Calculated properties

(101)-oriented alpha-cristobalite SiO2 with a silanol number of 4.9 OH/nm2 (all single silanols), reaction O-SiH2(NHtBu)* + NH3 → O-SiH(NH2)(NHtBu)* + H2 (co-reactant's ligand exchange; following O-H* + SiH2(NHtBu)2 → O-SiH2(NHtBu)* + tBuNH2; the grafted Si is bonded to one O of the surface), slab area 1.63 nm² per cell
functional: RPBE//r2SCAN+rVV10
remark: not checked against measurements
adsorption energy prior to reaction (negative values indicate binding): -0.36 eV
reaction energy from separated reactants to separated products: -0.40 eV